Cs3K2NpO6 [C2/m]
functional: r2SCAN meta-GGA
formation energy: -2.18 eV/atom